DFT results

Crystal, Space group, System, Method, Result
monoclinic LuScSi2O7, C2, applied [010]–[001] shear of +3.6%, DFT (PBEsol), nearest-neighbor distance averaged over all atoms 1.723 Å; shortest Si–neighbor distance in the first coordination shell 1.632 Å; distance from silicon to the furthest atom in its first coordination sphere 1.643 Å
cubic Rb4SeS4, P-43m, applied [110]–[001] shear of +4.5%, DFT (PBE), nearest-neighbor distance averaged over all atoms 2.832 Å; shortest Se–neighbor distance in the first coordination shell 2.413 Å; distance from selenium to the furthest atom in its first coordination sphere 2.449 Å
tetragonal CrFeB2, I4_1md, "under uniaxial strain of +2% in the [110] direction, other dimensions fixed", DFT (PBE), nearest-neighbor distance averaged over all atoms 1.978 Å; shortest Fe–neighbor distance in the first coordination shell 2.148 Å; distance from iron to the furthest atom in its first coordination sphere 2.229 Å
rhombohedral CoTiAl2, R3m, in the unit cell of CoCuAl2, DFT (PBEsol), nearest-neighbor distance averaged over all atoms 2.485 Å; mean distance between the titanium site and the 12 closest atoms 2.640 Å
cubic AuScAg2, Fm-3m, in the unit cell of AuScZn2, DFT (PBE), nearest-neighbor distance averaged over all atoms 2.785 Å; mean distance between the silver site and the 8 closest atoms 2.785 Å
rhombohedral MgZnGaAl3O8, R3m, "+1.6% biaxial strain in (0001), no Poisson relaxation", DFT (PBEsol), nearest-neighbor distance averaged over all atoms 1.949 Å; shortest O–neighbor distance in the first coordination shell 1.931 Å; distance from oxygen to the furthest atom in its first coordination sphere 2.005 Å
orthorhombic FeCo2Sn3, Cmmm, "under uniaxial strain of +1% in the [100] direction, other dimensions fixed", DFT (PBEsol), nearest-neighbor distance averaged over all atoms 2.602 Å; shortest Fe–neighbor distance in the first coordination shell 2.601 Å; distance from iron to the furthest atom in its first coordination sphere 2.653 Å
tetragonal Ag4OI2, I4/mmm, in the unit cell of Na4OI2, DFT (PBEsol), nearest-neighbor distance averaged over all atoms 2.526 Å; mean first-shell distance at the Ag site 2.347 Å
trigonal Ge2As2Te5, P-3m1, "+2% biaxial strain in (0001), no Poisson relaxation", rev-vdW-DF2, nearest-neighbor distance averaged over all atoms 2.947 Å; shortest Ge–neighbor distance in the first coordination shell 2.992 Å; distance from germanium to the furthest atom in its first coordination sphere 3.018 Å
rhombohedral PbFe2SnO6, R3, "under uniaxial strain of -2.4% in the [0001] direction, other dimensions fixed", DFT (PBEsol), nearest-neighbor distance averaged over all atoms 1.999 Å; shortest Pb–neighbor distance in the first coordination shell 2.401 Å; distance from lead to the furthest atom in its first coordination sphere 2.575 Å
monoclinic Tl2SnTe3, C2/m, "+2.4% biaxial strain in (001), no Poisson relaxation", rev-vdW-DF2, nearest-neighbor distance averaged over all atoms 3.010 Å; shortest Te–neighbor distance in the first coordination shell 2.766 Å; distance from tellurium to the furthest atom in its first coordination sphere 2.875 Å
orthorhombic NbW2Mo3, Cmm2, "+3% biaxial strain in (010), no Poisson relaxation", r2SCAN meta-GGA, nearest-neighbor distance averaged over all atoms 2.784 Å; shortest Mo–neighbor distance in the first coordination shell 2.784 Å; distance from molybdenum to the furthest atom in its first coordination sphere 3.297 Å